DFT results

LiAlSe2 (I-42d)
functional: TASK
directional harmonic mean hole mass ⟨1/m_h*⟩⁻¹: 0.685 m_e

C6H4BrNO (P2_1)
functional: r²SCAN+D3(BJ)
remark: doubtful
electron band mass: 3.87 m_e